DFT results

PBEsol predicts that LuScCu2O2Se2 in #99 has a VRH shear modulus G of 34.61 GPa, a modulus of elasticity (Hill average) of 92.94 GPa, an elastic constant C11 of 195.4 GPa, an elastic constant C12 of 65.97 GPa and an elastic constant C13 of 63.09 GPa.